## wurtzite GaN in P6₃mc, P–Ga defect pair (P(N)–Gaᵢ), defect charge +3, Cs point symmetry
RPBE at r2SCAN's lattice results
average distance between the defect P atom and 4 neighboring Ga atoms: 2.263 Å